Relaxed structures from a DFT study of Pt on Al's site in Ga3AlP4 (P-43m)

They can include metastable forms and reference structures, such as a clean host or a free molecule. Learned potentials proposed many of the starting structures, and made any amorphous part.

A periodic cell (Al11Ga36P48Pt, charge -2, atomic moments summing to 0.6 μB), relaxed in r2SCAN:
96
Lattice="5.4595 10.9189 5.4595 5.4595 5.4595 -10.9189 -5.4595 10.9189 -5.4595" pbc="T T T"
P 1.347 17.619 -15.012
P 1.369 15.002 -12.29
Ga 2.724 13.633 -10.928
Al -0.001 16.354 -10.928
Ga 2.734 19.107 -10.92
P 4.101 9.496 -9.566
P 1.368 12.254 -9.564
P -1.363 14.991 -9.552
P 4.096 14.996 -9.561
P 1.359 17.731 -9.561
P 4.096 20.48 -9.561
Ga 5.507 8.112 -8.217
Ga 2.745 10.874 -8.206
Ga -0.002 13.614 -8.186
Ga 5.468 13.637 -8.183
Ga 2.733 16.367 -8.195
Ga -0.007 19.091 -8.189
Ga 5.459 19.107 -8.198
Ga 2.728 21.837 -8.188
Ga 5.41 24.612 -8.22
P 4.094 6.803 -6.822
P 1.368 9.532 -6.825
P 6.828 9.55 -6.83
P -1.366 12.259 -6.826
P 4.099 12.256 -6.829
P 1.362 15 -6.833
P 6.832 15.005 -6.834
P 4.102 17.727 -6.832
P 9.54 17.654 -6.825
P 1.359 20.462 -6.829
P 6.823 20.473 -6.842
P 4.089 23.196 -6.819
Ga 2.734 8.158 -5.46
Al -0.009 10.893 -5.462
Al 5.474 10.905 -5.454
Ga 2.732 13.632 -5.468
Al 0.001 16.355 -5.45
Al 5.474 16.36 -5.464
Ga 8.207 19.042 -5.518
Ga 2.74 19.095 -5.466
Al 5.463 21.819 -5.489
Ga -2.77 13.559 -5.41
Ga 8.229 13.705 -5.411
Ga 2.714 24.538 -5.448
P 1.358 6.795 -4.091
P -1.37 9.541 -4.092
P 4.089 9.545 -4.098
P 1.358 12.272 -4.103
P 6.82 12.285 -4.095
P -1.377 15.001 -4.095
P 4.093 15.001 -4.102
P 9.564 15.105 -4.086
P 1.367 17.732 -4.112
P 6.831 17.723 -4.1
P 4.132 20.45 -4.129
Ga 2.714 5.413 -2.715
Ga -0.008 8.174 -2.737
Ga -2.719 10.938 -2.72
Ga 2.724 10.909 -2.727
Ga 0 13.648 -2.727
Ga 5.457 13.637 -2.721
Ga 8.172 16.329 -2.714
Ga -2.712 16.39 -2.713
Ga 2.734 16.377 -2.734
Ga 5.469 19.08 -2.746
Ga 0.055 19.152 -2.705
Ga 2.748 21.782 -2.749
P 1.353 4.035 -1.359
P -1.36 6.801 -1.362
P 4.091 6.797 -1.362
P 1.36 9.537 -1.365
P 4.09 12.269 -1.361
P 1.361 15.02 -1.367
P 4.109 17.727 -1.371
P -1.353 17.778 -1.358
P 1.385 20.534 -1.372
P -1.342 12.284 -1.344
P 6.797 14.99 -1.33
Ga 2.709 19.144 -0.054
Al -0.001 5.41 -0.001
Ga 2.737 8.178 0.008
Al -0.002 10.913 -0.003
Al 5.456 10.9 0.012
Ga 2.723 13.648 -0.001
Al 0.002 16.403 0
Al 5.437 16.353 0.006
Pt 0 21.822 -0.025
P 1.337 12.284 1.334
P 1.357 6.804 1.356
P 4.089 9.544 1.371
P 6.821 12.259 1.372
P 4.081 15.009 1.369
P 1.357 17.778 1.353
Ga 2.719 10.948 2.716
Ga 2.711 16.385 2.711
Ga 5.401 13.573 2.754

A periodic cell (Al11Ga36P48Pt, atomic moments summing to 0.6 μB), relaxed in r2SCAN:
96
Lattice="5.4595 10.9189 5.4595 5.4595 5.4595 -10.9189 -5.4595 10.9189 -5.4595" pbc="T T T"
Ga -0.022 13.713 -13.672
P 1.367 15.017 -12.277
Ga 2.738 13.647 -10.919
Al 0 16.378 -10.912
Ga 2.732 19.116 -10.923
P 4.097 9.529 -9.561
P 1.372 12.282 -9.564
P -1.365 15.013 -9.552
P 4.091 15.021 -9.556
P 1.364 17.752 -9.559
P 4.094 20.489 -9.561
Ga -2.644 10.934 -8.274
Ga 5.455 8.121 -8.223
Ga -0.003 8.197 -8.19
Ga 2.737 10.908 -8.196
Ga 5.454 13.646 -8.197
Ga 0.014 13.652 -8.192
Ga 2.731 16.387 -8.19
Ga 8.179 16.378 -8.194
Ga 5.462 19.12 -8.197
Ga 2.729 21.849 -8.193
Ga 2.639 5.476 -8.112
P 6.822 9.536 -6.854
P 4.082 6.818 -6.809
P 1.368 9.555 -6.825
P -1.341 12.281 -6.836
P 4.098 12.281 -6.827
P 1.369 15.023 -6.824
P 6.809 15.021 -6.833
P 9.584 17.635 -6.772
P 4.099 17.751 -6.833
P 1.362 20.478 -6.831
P 6.847 20.466 -6.838
P 4.094 23.224 -6.839
Ga 2.726 2.735 -5.459
Ga -2.727 8.236 -5.478
Al 0.011 10.92 -5.457
Al 5.467 10.913 -5.472
Ga -2.751 13.586 -5.464
Ga 2.73 13.649 -5.462
Al -0.008 16.375 -5.451
Al 5.451 16.383 -5.46
Ga 2.731 19.109 -5.471
Ga 8.204 19.061 -5.465
Al 5.487 21.845 -5.497
Al -0.029 5.453 -5.425
Ga 2.728 8.191 -5.449
Ga 8.198 13.71 -5.448
P 4.14 20.468 -4.152
P 1.36 6.82 -4.087
P -1.349 9.556 -4.09
P 4.096 9.562 -4.094
P -4.124 12.162 -4.136
P 1.363 12.294 -4.095
P 6.831 12.302 -4.105
P -1.387 15 -4.094
P 4.09 15.018 -4.097
P 6.806 17.748 -4.089
P 1.359 17.763 -4.086
P 9.476 15.147 -4.028
Ga 2.727 5.448 -2.722
Ga -2.74 5.48 -2.739
Ga 0.005 8.185 -2.719
Ga 5.457 8.188 -2.731
Ga -2.714 10.905 -2.719
Ga 2.729 10.926 -2.73
Ga 5.448 13.648 -2.727
Ga -0.001 13.656 -2.726
Ga 2.727 16.387 -2.729
Ga 0.019 19.173 -2.712
P 1.363 4.069 -1.36
P -1.36 6.818 -1.362
P 4.093 6.822 -1.359
P 1.367 9.56 -1.367
P -1.36 12.29 -1.361
P 4.087 12.287 -1.362
P 1.361 15.029 -1.363
P 4.093 17.748 -1.364
P -1.351 17.79 -1.353
P 1.464 20.588 -1.429
P 6.771 15.003 -1.321
Al 0 5.438 -0.001
Ga 2.727 8.189 -0.001
Al 0.001 10.919 0
Al 5.459 10.923 -0.006
Ga 2.727 13.658 0.004
Al 0.002 16.404 0.001
Pt 0.014 21.682 -0.001
P 1.354 17.791 1.348
P 1.36 6.822 1.358
P 4.09 9.565 1.358
P 1.358 12.292 1.357
P 6.831 12.281 1.353
P 4.083 14.997 1.4
Ga 2.737 5.479 2.737
Ga 5.458 13.588 2.762

A periodic cell (Al11Ga36P48Pt, charge +2, atomic moments summing to 0.6 μB), relaxed in r2SCAN:
96
Lattice="5.4595 10.9189 5.4595 5.4595 5.4595 -10.9189 -5.4595 10.9189 -5.4595" pbc="T T T"
Ga 0.03 13.669 -13.649
P 1.373 15.016 -12.271
Pt 5.455 5.474 -10.92
Ga 2.717 8.198 -10.894
Al 0.004 10.941 -10.918
Ga 2.741 13.646 -10.908
Al 0.008 16.38 -10.909
Ga 2.726 19.105 -10.916
P 4.098 9.554 -9.558
P 1.367 12.289 -9.551
P 4.096 15.023 -9.553
P 1.361 17.749 -9.551
P 4.096 20.476 -9.559
P -1.362 15.017 -9.55
Ga 2.717 5.51 -8.181
Ga -0.009 8.212 -8.178
Ga 5.43 8.179 -8.195
Ga 2.727 10.925 -8.183
Ga -2.716 10.973 -8.198
Ga 5.45 13.647 -8.197
Ga 0.013 13.668 -8.187
Ga 2.729 16.387 -8.189
Ga 8.159 16.369 -8.217
Ga 5.452 19.111 -8.186
Ga 2.734 21.844 -8.202
P 4.099 6.825 -6.812
P 6.831 9.54 -6.844
P 1.371 9.556 -6.823
P -1.345 12.287 -6.818
P 4.095 12.289 -6.824
P 1.367 15.032 -6.816
P 6.811 15.029 -6.832
P 9.561 17.698 -6.812
P 4.085 17.755 -6.819
P 1.364 20.488 -6.834
P 6.829 20.469 -6.825
P 4.091 23.217 -6.838
Ga 2.743 2.752 -5.468
Al 0.004 5.48 -5.454
Al 0.016 10.92 -5.45
Al 5.463 10.922 -5.478
Ga -2.729 13.642 -5.488
Ga 2.727 13.657 -5.46
Ga 8.186 13.67 -5.498
Al -0.015 16.384 -5.453
Al 5.442 16.387 -5.461
Ga 2.717 19.121 -5.464
Ga -2.721 8.207 -5.428
Ga 2.734 8.205 -5.45
P 1.372 6.828 -4.092
P -1.344 9.554 -4.085
P 4.104 9.57 -4.094
P -4.1 12.209 -4.106
P 1.371 12.291 -4.097
P 6.835 12.303 -4.105
P -1.38 15.001 -4.087
P 4.085 15.028 -4.094
P 9.582 15.063 -4.113
P 1.354 17.767 -4.078
P 6.807 17.752 -4.096
P 4.082 20.479 -4.095
Ga 0.027 2.738 -2.739
Ga -2.724 5.47 -2.724
Ga 2.738 5.465 -2.732
Ga 0.015 8.184 -2.715
Ga 5.46 8.197 -2.733
Ga -2.697 10.895 -2.701
Ga 2.731 10.926 -2.73
Ga 0.004 13.645 -2.731
Ga 5.452 13.66 -2.74
Ga 2.716 16.385 -2.724
Ga -0.039 19.135 -2.724
P 1.363 4.095 -1.361
P -1.359 6.824 -1.359
P 4.098 6.83 -1.364
P 1.369 9.563 -1.362
P -1.359 12.294 -1.358
P 4.102 12.291 -1.372
P 1.361 15.015 -1.362
P 6.823 15.017 -1.375
P -1.365 17.748 -1.363
P 4.085 17.755 -1.369
P 1.352 20.526 -1.325
Al 0.004 5.465 0.004
Ga 2.725 8.187 -0.008
Al 0.002 10.922 0.002
Al 5.459 10.926 -0.013
Ga 2.735 13.651 -0.007
Al 0.002 16.38 0.002
P 1.365 6.832 1.365
P 4.087 9.571 1.355
P 1.36 12.304 1.358
P 6.824 12.292 1.351
P 4.096 15.008 1.371
P 1.367 17.748 1.364
Ga 2.722 5.462 2.721

A periodic cell (Al5Ga18P24Pt, charge +1), relaxed in r2SCAN with forces of up to 0.10 eV/Å left:
48
Lattice="-5.4595 -5.4595 5.4595 -5.4595 5.4595 5.4595 -5.4595 0 -10.9189" pbc="T T T"
Ga -8.107 -0.005 -8.258
P -9.511 -1.333 -6.861
P -6.782 1.343 -6.839
Ga -8.155 -2.649 -5.486
Al -10.919 -0.022 -5.454
Al -5.416 -0.008 -5.439
Ga -8.195 2.646 -5.439
Pt -10.903 5.443 -5.399
P -9.614 -3.988 -4.177
P -6.795 -1.353 -4.077
P -9.536 1.294 -4.07
P -12.328 -1.326 -4.042
P -4.04 1.342 -4.047
Ga -10.946 -2.665 -2.706
Ga -8.159 -0.028 -2.689
Ga -2.661 -0.035 -2.652
Ga -10.896 2.648 -2.723
Ga -5.462 2.705 -2.727
P -9.563 4.077 -1.386
P -9.54 -1.373 -1.334
P -4.08 -1.401 -1.341
P -12.321 1.351 -1.339
P -6.806 1.353 -1.346
Ga -8.18 -2.761 0.006
Al -10.938 -0.019 0.005
Al -5.442 -0.022 0.008
Ga -8.194 2.714 -0.002
P -12.298 -1.402 1.349
P -4.058 1.349 1.349
P -6.819 -1.389 1.358
P -9.569 1.354 1.355
P -6.822 4.065 1.38
Ga -5.417 -2.696 2.728
Ga -13.703 -0.021 2.657
Ga -8.212 -0.038 2.69
Ga -5.492 2.642 2.721
Ga -10.913 2.713 2.729
P -9.562 -1.376 4.078
P -12.319 1.343 4.057
P -6.844 1.285 4.073
P -6.72 -4.05 4.196
P -4.193 3.998 4.166
Al -10.955 -0.034 5.442
Ga -8.205 2.623 5.433
Ga -8.19 -2.68 5.494
P -6.776 3.969 6.743
P -9.605 1.327 6.835
Ga -8.281 0.005 8.263

A periodic cell (Al5Ga18P24Pt, charge +2, net moment 1 μB), relaxed in HSE06:
48
Lattice="-5.4595 -5.4595 5.4595 -5.4595 5.4595 5.4595 -5.4595 0 -10.9189" pbc="T T T"
P -6.823 1.375 -6.808
Ga -8.17 -2.725 -5.516
Al -5.46 0 -5.432
Ga -8.163 2.744 -5.415
P -9.596 -4.16 -4.172
P -6.848 -1.38 -4.101
P -9.551 1.377 -4.105
Ga -10.861 2.776 -2.754
Ga -10.956 -2.747 -2.747
Ga -2.752 -0.057 -2.726
Ga -8.186 0.001 -2.731
Ga -5.453 2.72 -2.715
P -6.848 -4.092 -1.392
P -9.549 -1.395 -1.397
P -4.14 -1.358 -1.358
P -14.95 -1.284 -1.374
P -12.257 1.398 -1.404
P -6.822 1.357 -1.358
P -9.554 4.116 -1.35
Ga -8.192 -2.739 -0.002
Al -10.895 0.006 -0.035
Al -5.486 0.001 0.033
Ga -8.188 2.72 -0.002
P -6.824 4.12 1.349
P -9.535 -4.093 1.388
P -12.24 -1.355 1.354
P -6.832 -1.4 1.398
P -1.426 -1.272 1.374
P -9.553 1.36 1.356
P -4.127 1.396 1.399
Ga -5.424 -2.748 2.747
Ga -13.629 -0.06 2.723
Ga -8.194 0.001 2.728
Ga -10.928 2.718 2.712
Ga -5.518 2.772 2.745
Ga -2.789 0.065 2.785
P -9.537 -1.374 4.098
P -4.11 -1.365 4.108
P -6.828 1.378 4.104
P -6.801 -4.154 4.18
Al -10.92 0.006 5.43
Ga -8.208 2.752 5.412
Ga -8.216 -2.719 5.512
Al -5.461 0.019 5.459
Pt -5.459 5.377 5.451
P -6.81 -1.363 6.809
P -9.553 1.379 6.811
Ga -8.129 0.063 8.129

A periodic cell (Al5Ga18P24Pt, charge +1), relaxed in HSE06:
48
Lattice="-5.4595 -5.4595 5.4595 -5.4595 5.4595 5.4595 -5.4595 0 -10.9189" pbc="T T T"
P -6.828 1.372 -6.815
Ga -8.194 -2.761 -5.503
Ga -8.156 2.775 -5.454
Al -5.463 0.001 -5.441
P -9.612 -4.207 -4.212
P -6.86 -1.379 -4.114
P -9.557 1.421 -4.116
Ga -10.936 -2.789 -2.782
Ga -5.477 -2.733 -2.751
Ga -13.537 0.043 -2.834
Ga -10.904 2.819 -2.767
Ga -8.203 0.015 -2.748
Ga -2.743 -0.042 -2.708
P -6.846 -4.094 -1.39
P -9.555 -1.4 -1.411
P -4.146 -1.356 -1.361
P -14.875 -1.229 -1.428
P -12.251 1.401 -1.416
P -6.827 1.356 -1.36
P -9.549 4.118 -1.356
Ga -8.192 -2.732 -0.001
Al -10.898 0.006 -0.042
Al -5.485 0.002 0.041
Ga -8.188 2.726 -0.001
P -9.538 -4.095 1.389
P -12.237 -1.354 1.359
P -6.827 -1.404 1.412
P -1.494 -1.211 1.421
P -9.551 1.357 1.359
P -4.135 1.4 1.411
P -6.83 4.122 1.356
Ga -10.905 -2.731 2.748
Ga -13.64 -0.044 2.707
Ga -8.178 0.016 2.747
Ga -5.443 -2.789 2.781
Ga -2.839 0.047 2.828
Ga -5.478 2.814 2.761
P -9.525 -1.375 4.112
P -4.141 -1.377 4.138
P -6.824 1.422 4.116
P -6.78 -4.202 4.215
Al -10.917 0.006 5.44
Pt -5.455 5.246 5.447
Ga -8.192 -2.757 5.5
Al -5.46 0.037 5.459
Ga -8.217 2.784 5.454
P -6.777 -1.379 6.776
P -9.548 1.375 6.817

A periodic cell (Al5Ga18P24Pt, net moment 1 μB), relaxed in HSE06 with forces of up to 0.12 eV/Å left:
48
Lattice="-5.4595 -5.4595 5.4595 -5.4595 5.4595 5.4595 -5.4595 0 -10.9189" pbc="T T T"
P -6.851 1.392 -6.805
Ga -8.22 -2.795 -5.459
Al -5.485 0.01 -5.455
Ga -8.194 2.819 -5.474
P -12.222 -1.404 -4.153
P -9.586 -4.236 -4.13
P -6.86 -1.377 -4.112
P -9.565 1.436 -4.111
Ga -10.909 -2.799 -2.767
Ga -13.527 0.031 -2.842
Ga -8.207 0.026 -2.754
Ga -10.931 2.828 -2.754
Ga -5.471 -2.717 -2.737
Ga -2.753 -0.011 -2.75
P -14.901 -1.203 -1.458
P -6.815 -4.082 -1.357
P -9.558 -1.378 -1.397
P -4.12 -1.344 -1.367
P -12.255 1.396 -1.397
P -6.825 1.365 -1.366
P -9.552 4.119 -1.346
Ga -8.189 -2.712 0.001
Al -10.903 0.013 -0.022
Al -5.472 0.009 0.026
Ga -8.187 2.733 0
P -6.824 4.121 1.349
P -9.564 -4.083 1.358
P -6.817 -1.381 1.402
P -12.255 -1.341 1.369
P -9.548 1.367 1.37
P -4.123 1.394 1.397
P -1.468 -1.19 1.455
Ga -10.906 -2.717 2.738
Ga -5.466 -2.801 2.77
Ga -13.624 -0.011 2.751
Ga -8.17 0.024 2.756
Ga -2.846 0.034 2.842
Ga -5.446 2.824 2.751
P -6.797 -4.236 4.137
P -9.521 -1.374 4.116
P -6.812 1.435 4.112
P -4.153 -1.401 4.153
Ga -8.159 -2.793 5.458
Al -10.893 0.015 5.458
Al -5.46 0.038 5.46
Ga -8.176 2.823 5.477
Pt -5.453 5.275 5.455
P -9.522 1.393 6.81

A periodic cell (Al5Ga18P24Pt, charge -1), relaxed in HSE06:
48
Lattice="-5.4595 -5.4595 5.4595 -5.4595 5.4595 5.4595 -5.4595 0 -10.9189" pbc="T T T"
P -6.868 -1.163 -9.495
P -9.605 -1.436 -6.759
P -6.873 1.395 -6.811
Pt -10.915 -5.449 -5.452
Al -10.907 0.018 -5.453
Al -5.505 0.011 -5.481
Ga -8.218 2.848 -5.491
Ga -8.221 -2.832 -5.417
P -12.211 -1.432 -4.148
P -6.85 -1.373 -4.108
P -9.565 1.442 -4.108
P -9.497 -4.278 -4.03
Ga -10.875 -2.829 -2.76
Ga -13.535 -0.012 -2.809
Ga -8.208 0.03 -2.757
Ga -2.801 0 -2.814
Ga -10.948 2.841 -2.756
Ga -5.463 -2.71 -2.72
P -9.558 -1.365 -1.387
P -4.11 -1.335 -1.366
P -14.957 -1.162 -1.407
P -12.251 1.388 -1.39
P -6.82 1.367 -1.37
P -6.762 -4.069 -1.296
P -9.543 4.109 -1.336
Ga -8.185 -2.695 0.007
Al -10.905 0.017 -0.008
Al -5.467 0.014 0.026
Ga -8.179 2.729 0.008
P -9.603 -4.07 1.315
P -6.812 -1.369 1.407
P -12.26 -1.339 1.379
P -9.543 1.369 1.382
P -4.119 1.387 1.401
P -6.815 4.113 1.351
Ga -10.902 -2.707 2.735
Ga -5.487 -2.83 2.773
Ga -13.56 0 2.829
Ga -8.158 0.034 2.772
Ga -2.829 -0.006 2.821
Ga -5.415 2.841 2.77
P -6.87 -4.273 4.047
P -9.511 -1.373 4.122
P -6.794 1.44 4.125
Ga -8.143 -2.828 5.433
Al -10.855 0.014 5.495
Ga -8.145 2.851 5.499
P -9.485 1.398 6.826

A periodic cell (Al5Ga18P24Pt, charge -2, net moment 1 μB), relaxed in HSE06:
48
Lattice="-5.4595 -5.4595 5.4595 -5.4595 5.4595 5.4595 -5.4595 0 -10.9189" pbc="T T T"
P -6.825 -1.267 -9.54
Ga -8.215 -0.048 -8.161
P -9.581 -1.402 -6.781
P -6.839 1.367 -6.829
Al -10.912 0.001 -5.451
Al -5.473 0.017 -5.476
Ga -8.205 2.789 -5.504
Ga -8.217 -2.788 -5.411
P -9.538 -4.181 -4.069
P -12.242 -1.402 -4.123
P -6.827 -1.347 -4.095
P -9.562 1.411 -4.102
Ga -10.873 -2.784 -2.755
Ga -2.742 0.042 -2.752
Ga -5.457 -2.698 -2.713
Ga -13.607 -0.049 -2.744
Ga -8.198 0.036 -2.743
Ga -10.963 2.79 -2.744
P -14.995 -1.274 -1.369
P -9.554 -1.339 -1.365
P -4.085 -1.343 -1.362
P -12.276 1.365 -1.366
P -6.814 1.382 -1.365
P -9.543 4.11 -1.355
P -6.788 -4.066 -1.316
Ga -8.184 -2.688 0.008
Pt -16.368 0.002 0.004
Al -10.919 0.019 0.009
Al -5.447 0.017 0.009
Ga -8.183 2.746 0.006
P -9.577 -4.068 1.335
P -12.28 -1.343 1.378
P -6.813 -1.341 1.381
P -9.549 1.382 1.381
P -4.086 1.363 1.377
P -6.82 4.109 1.368
Ga -10.908 -2.698 2.727
Ga -5.49 -2.785 2.77
Ga -13.62 0.045 2.767
Ga -8.166 0.037 2.759
Ga -5.399 2.787 2.753
P -6.827 -4.182 4.087
P -9.538 -1.345 4.11
P -6.8 1.412 4.117
Ga -8.148 -2.785 5.422
Al -10.891 0.019 5.493
Ga -8.157 2.79 5.516
P -9.521 1.369 6.844

A periodic cell (Al5Ga18P24Pt, charge -3), relaxed in HSE06:
48
Lattice="-5.4595 -5.4595 5.4595 -5.4595 5.4595 5.4595 -5.4595 0 -10.9189" pbc="T T T"
Ga -8.153 -0.083 -8.219
P -6.8 1.345 -6.859
P -9.568 -1.374 -6.801
P -9.585 4.129 -6.779
Pt -10.91 -5.451 -5.454
Al -10.911 -0.005 -5.452
Al -5.442 0.018 -5.491
Ga -8.203 2.742 -5.541
Ga -8.223 -2.748 -5.395
P -9.578 -4.121 -4.118
P -12.255 -1.374 -4.106
P -6.795 -1.319 -4.091
P -9.563 1.403 -4.094
P -12.236 4.13 -4.128
Ga -10.854 -2.75 -2.762
Ga -5.451 -2.688 -2.701
Ga -13.669 -0.082 -2.687
Ga -8.198 0.032 -2.74
Ga -2.686 0.076 -2.7
Ga -11.008 2.743 -2.735
P -4.052 -1.354 -1.354
P -6.816 1.391 -1.37
P -9.548 4.093 -1.386
P -6.804 -4.071 -1.324
P -9.559 -1.313 -1.336
P -12.311 1.339 -1.325
Ga -8.182 -2.679 0.009
Al -10.94 0.017 0.036
Al -5.427 0.02 -0.019
Ga -8.183 2.763 0.008
P -9.561 -4.072 1.342
P -4.052 1.34 1.341
P -12.314 -1.357 1.371
P -6.804 -1.31 1.352
P -9.552 1.391 1.385
P -6.815 4.092 1.4
Ga -10.914 -2.689 2.717
Ga -13.675 0.077 2.712
Ga -5.508 -2.751 2.773
Ga -8.167 0.033 2.754
Ga -5.357 2.741 2.75
P -6.783 -4.122 4.131
P -9.569 -1.32 4.106
P -6.802 1.401 4.112
Ga -8.139 -2.748 5.406
Al -10.923 0.019 5.507
Ga -8.161 2.744 5.554
P -9.561 1.345 6.872

A periodic cell (Al5Ga18P24Pt, net moment 1 μB), relaxed in HSE06:
48
Lattice="-5.4595 -5.4595 5.4595 -5.4595 5.4595 5.4595 -5.4595 0 -10.9189" pbc="T T T"
P -9.571 -1.413 -6.794
P -6.867 1.392 -6.824
Al -10.915 0.003 -5.452
Al -5.502 0.006 -5.482
Ga -8.2 2.805 -5.451
Pt -10.913 -5.284 -5.449
Ga -8.182 -2.788 -5.449
P -12.257 -1.411 -4.11
P -6.836 -1.377 -4.1
P -9.553 1.4 -4.107
P -4.143 1.379 -4.144
P -9.449 -4.223 -4.011
Ga -2.823 -0.018 -2.818
Ga -10.897 2.815 -2.768
Ga -10.892 -2.793 -2.749
Ga -5.46 -2.73 -2.722
Ga -13.59 0.007 -2.744
Ga -8.191 0.012 -2.745
P -9.544 -1.375 -1.385
P -4.117 -1.346 -1.366
P -12.238 1.393 -1.395
P -6.821 1.361 -1.366
P -15.019 -1.221 -1.32
P -9.538 4.109 -1.342
Ga -8.185 -2.72 0.006
Al -10.893 0.011 -0.011
Al -5.471 0.01 0.028
Ga -8.182 2.718 0.006
P -1.345 -1.219 1.339
P -6.821 -1.377 1.399
P -12.249 -1.346 1.378
P -9.54 1.362 1.381
P -4.126 1.392 1.409
P -6.827 4.111 1.355
Ga -10.907 -2.728 2.734
Ga -5.473 -2.797 2.759
Ga -13.541 -0.019 2.831
Ga -8.171 0.012 2.759
Ga -2.775 0.006 2.759
Ga -5.464 2.817 2.778
P -6.919 -4.224 4.03
P -9.531 -1.374 4.112
P -6.81 1.404 4.119
P -12.225 1.381 4.158
Ga -8.185 -2.786 5.459
Al -10.866 0.009 5.495
Ga -8.159 2.811 5.463
P -9.495 1.395 6.835

A periodic cell (Al5Ga18P24Pt, charge +3), relaxed in HSE06:
48
Lattice="-5.4595 -5.4595 5.4595 -5.4595 5.4595 5.4595 -5.4595 0 -10.9189" pbc="T T T"
Ga -8.207 0.076 -8.163
P -6.831 1.386 -6.802
Ga -8.153 -2.695 -5.525
Al -5.465 0 -5.43
Ga -8.181 2.734 -5.381
P -9.59 -4.127 -4.135
P -6.838 -1.38 -4.09
P -9.547 1.348 -4.093
Ga -2.762 -0.066 -2.753
Ga -10.976 -2.701 -2.705
Ga -8.171 -0.009 -2.716
Ga -10.83 2.732 -2.723
Ga -5.458 2.711 -2.718
P -6.837 -4.092 -1.387
P -9.536 -1.387 -1.378
P -4.131 -1.355 -1.362
P -12.271 1.385 -1.385
P -6.823 1.361 -1.359
P -15.048 -1.311 -1.324
P -9.557 4.115 -1.345
Ga -8.189 -2.752 -0.004
Al -10.897 0 -0.022
Al -5.484 0.003 0.02
Pt -0.011 0.006 0.011
Ga -8.19 2.714 -0.003
P -1.352 -1.33 1.338
P -6.823 4.116 1.342
P -9.542 -4.091 1.381
P -12.25 -1.355 1.36
P -6.841 -1.388 1.373
P -9.552 1.361 1.356
P -4.111 1.388 1.387
Ga -5.403 -2.698 2.698
Ga -13.616 -0.068 2.749
Ga -8.206 -0.011 2.712
Ga -10.92 2.711 2.712
Ga -5.551 2.734 2.72
P -6.787 -4.127 4.13
P -9.539 -1.383 4.084
P -4.089 -1.355 4.085
P -6.833 1.348 4.092
Al -10.914 -0.003 5.425
Ga -8.201 2.731 5.379
Ga -8.22 -2.7 5.52
Al -5.461 0.011 5.459
P -6.834 -1.351 6.834
P -9.554 1.382 6.804
Ga -8.171 0.08 8.159

A periodic cell (Al5Ga18P24Pt, charge +1, net moment 2 μB), relaxed in HSE06:
48
Lattice="-5.4595 -5.4595 5.4595 -5.4595 5.4595 5.4595 -5.4595 0 -10.9189" pbc="T T T"
P -6.852 1.389 -6.804
Ga -8.196 -2.766 -5.479
Al -5.487 0 -5.453
Ga -8.203 2.782 -5.437
P -9.547 -4.193 -4.075
P -6.855 -1.382 -4.102
P -9.562 1.385 -4.108
P -4.111 1.371 -4.109
Ga -2.782 -0.041 -2.777
Ga -10.935 -2.763 -2.737
Ga -8.199 0.005 -2.739
Ga -5.454 2.727 -2.722
Ga -10.885 2.782 -2.746
P -6.811 -4.088 -1.352
P -9.556 -1.382 -1.386
P -4.127 -1.356 -1.365
P -12.264 1.388 -1.397
P -6.825 1.356 -1.368
P -9.553 4.11 -1.342
Ga -8.192 -2.73 -0.002
Al -10.904 0.009 -0.021
Al -5.478 0.003 0.02
Pt -0.001 0 -0.001
Ga -8.188 2.716 -0.002
P -6.826 4.113 1.34
P -12.253 -1.354 1.361
P -6.825 -1.389 1.388
P -1.385 -1.255 1.385
P -9.551 1.358 1.366
P -4.119 1.386 1.39
Ga -5.444 -2.766 2.738
Ga -8.181 0.005 2.737
Ga -10.928 2.725 2.719
Ga -5.493 2.779 2.738
Ga -13.597 -0.042 2.773
Ga -2.785 0.041 2.781
P -6.844 -4.191 4.083
P -9.528 -1.378 4.099
P -4.113 -1.392 4.113
P -6.816 1.387 4.105
Ga -8.172 2.786 5.431
Ga -8.188 -2.762 5.474
Al -10.893 0.003 5.45
Al -5.461 0.006 5.459
P -6.807 -1.39 6.804
P -9.526 1.392 6.805
Ga -8.136 0.038 8.133
P -9.537 -1.263 9.534

A periodic cell (Al5Ga18P24Pt, charge -1, net moment 2 μB), relaxed in HSE06:
48
Lattice="-5.4595 -5.4595 5.4595 -5.4595 5.4595 5.4595 -5.4595 0 -10.9189" pbc="T T T"
P -6.815 1.359 -6.829
Al -5.454 0.004 -5.466
Ga -8.185 2.761 -5.502
Ga -8.216 -2.763 -5.449
P -9.606 -4.16 -4.163
P -6.836 -1.356 -4.109
P -9.563 1.411 -4.107
Ga -10.901 -2.77 -2.774
Ga -13.595 -0.006 -2.781
Ga -5.47 -2.714 -2.732
Ga -8.206 0.021 -2.748
Ga -2.711 0.021 -2.7
Ga -10.959 2.777 -2.748
P -6.834 -4.089 -1.369
P -9.564 -1.363 -1.38
P -4.1 -1.36 -1.365
P -14.933 -1.304 -1.425
P -12.278 1.367 -1.37
P -6.825 1.37 -1.368
P -9.551 4.103 -1.375
Ga -8.191 -2.711 -0.001
Al -10.921 0.005 -0.004
Al -5.461 0.003 0.003
Ga -8.19 2.742 -0.001
P -9.549 -4.09 1.367
P -12.281 -1.359 1.362
P -6.817 -1.365 1.38
P -1.44 -1.293 1.416
P -9.554 1.371 1.368
P -4.102 1.365 1.365
P -6.828 4.104 1.374
Ga -10.912 -2.714 2.729
Ga -13.67 0.019 2.698
Ga -8.176 0.02 2.747
Ga -5.421 2.773 2.743
Ga -5.479 -2.772 2.773
Ga -2.784 -0.006 2.778
P -9.548 -1.354 4.109
P -4.132 -1.376 4.132
P -6.818 1.412 4.106
P -6.778 -4.16 4.164
Ga -8.167 -2.76 5.445
Al -10.928 0.007 5.465
Al -5.461 0.021 5.458
Ga -8.192 2.765 5.501
Pt -5.455 5.297 5.452
P -6.788 -1.377 6.784
P -9.563 1.361 6.828
